Computed values

When HfPdGe2 (P4/mmm) is calculated with r2SCAN meta-GGA, the ΔE<sub>f</sub> is -0.4 eV atom⁻¹.
When tetragonal Pb<sub>2</sub>Fe (P4<sub>2</sub>/mnm) is calculated with SevenNet-0 (machine-learned potential) (remark: not the ground state), the ΔE<sub>f</sub> is 0.4 eV atom⁻¹.